DFT results

[GGA-PBEsol] Bi4Au3AgO8 in R-3m: directionally averaged hole effective mass (harmonic mean) = 1.009 m_e, Voigt–Reuss–Hill shear modulus = 16.75 GPa, E_VRH = 47.66 GPa, elastic constant C11 = 125.9 GPa, elastic constant C12 = 68.40 GPa
[rSCAN] elpasolite YNaCs2Br6 in Fm-3m, (001)-plane biaxial strain: +1.6%, cell clamped out of plane (remark: doubtful): directionally averaged hole effective mass (harmonic mean) = 1.463 m_e